First-principles data

an O vacancy with added H near the interface of amorphous Al2O3 on amorphous InGa3Zn2O8, 4.9 Å into the amorphous InGa3Zn2O8 from interface 1 by DFT-r2SCAN (remark: one site in one model; a metastable level in HSE06; the glass itself may hold the carrier; the passivant doesn't stay bonded at the defect; the same calculation in HSE06 missed its lab check) → transition level above valence band of amorphous InGa3Zn2O8 (+2/+1) 1.44 eV